Within r2SCAN+rVV10, tetragonal PdBaSiGe2 (I4mm, No. 107) ((001) plane strained biaxially by +2.25%) is found to have a density of states within about 0.2 eV of the Fermi level of 0.378 states/eV per atom.